1. Pt7Ag (space group #225), H_i× defect, supercell of 32 atoms: GGA-PBEsol electronic DOS in a window of about ±0.4 eV centered on the Fermi energy 1.107 states/eV per atom
2. VNi3Se4 (space group P-43m), Pt substituting for Ni, 1 in 12: optB88-vdW electronic DOS in a window of about ±0.4 eV centered on the Fermi energy 0.859 states/eV per atom